- Cu$_2$MgBa$_2$ (Immm), (011)-oriented surface, alternative termination: DFT-r2SCAN E$_{surf}$ 0.49 J/m2
- Bi$_4$Mg$_3$Sb$_2$ (P$\bar{1}$), (010)-oriented surface: r2SCAN+rVV10 E$_{surf}$ 0.49 J/m2
- Pb$_3$MgLi$_5$ (P6$_3$/mcm), (10$\bar{1}$2)-oriented surface: DFT-r2SCAN E$_{surf}$ 0.54 J/m2
- Cu2SiTeS2 (Cmc21), (100) surface: DFT-r2SCAN E$_{surf}$ 0.30 J/m2
- orthorhombic CaZrO3 (Pnma), (121) surface: r2SCAN+rVV10 E$_{surf}$ 1.57 J/m2
- hcp ruthenium (P6$_3$/mmc), (0001)-oriented surface: DFT-r2SCAN E$_{surf}$ 2.84 J/m2
- MoCu$_2$Br$_6$ (R$\bar{3}$), (10$\bar{1}$1)-oriented surface: r2SCAN+rVV10 E$_{surf}$ 0.21 J/m2
- Sc3SnB (Pm-3m), (110) surface: DFT-PBEsol E$_{surf}$ 1.70 J/m2
- trithiazyl trifluoride (N$_3$S$_3$F$_3$) (R$\bar{3}$), (0001)-oriented surface: r2SCAN+rVV10 E$_{surf}$ 0.16 J/m2
- Pt$_5$K (P6/mmm), (20$\bar{2}$1)-oriented surface: DFT-r2SCAN E$_{surf}$ 1.30 J/m2
- CuIrZr$_4$ (I422), (310)-oriented surface: DFT-r2SCAN E$_{surf}$ 1.86 J/m2
- PdInSb (F-43m), (100) surface: DFT-r2SCAN E$_{surf}$ 0.68 J/m2
- MAX-phase chromium aluminum carbide, (20$\bar{2}$1)-oriented surface, NM calculation: DFT (LDA) E$_{surf}$ 2.60 J/m2
- Ho$_4$Se$_3$ (R$\bar{3}$m), (01$\bar{1}$5)-oriented surface: r2SCAN+rVV10 E$_{surf}$ 0.86 J/m2
- GaAlSb2 (R3m), (01-15) surface: DFT-r2SCAN (remark: may be polar) E$_{surf}$ 0.77 J/m2
- BiLiGe$_3$Te$_5$ (R3m), (11$\bar{2}$0)-oriented surface: r2SCAN+rVV10 E$_{surf}$ 0.49 J/m2
- HfSeS (P3m1), (01$\bar{1}$3)-oriented surface: r2SCAN+rVV10 E$_{surf}$ 0.51 J/m2
- AgPt$_5$Si (P4/mmm), (113)-oriented surface: DFT-r2SCAN E$_{surf}$ 1.63 J/m2
- RuWTa$_3$ (Cmcm), (001)-oriented surface: DFT-r2SCAN E$_{surf}$ 3.05 J/m2
- CrNiRh2 (P4/mmm), (111) surface: DFT-r2SCAN E$_{surf}$ 2.11 J/m2
- GaLa$_2$N$_3$ (C2/c), (010)-oriented surface: DFT-r2SCAN E$_{surf}$ 1.07 J/m2
- Cr$_3$V$_2$Si$_3$ (Ibam), (231)-oriented surface: DFT-r2SCAN E$_{surf}$ 2.14 J/m2
- MoMg$_2$O$_4$ (P4$_1$22), (101)-oriented surface: r2SCAN+U E$_{surf}$ 1.61 J/m2
- Fe$_5$Ti (Cmmm), (011)-oriented surface: DFT-r2SCAN E$_{surf}$ 2.56 J/m2